First-principles data

orthorhombic BaCa2Ni3Sn3Ge6 (Fmm2) by BLYP (remark: doubtful: it includes the strain energy of another functional's geometry) -> ΔH_mix relative to BaNiSnGe2 (I4mm) and CaNiSnGe2 (I4mm) 5.574 meV per atom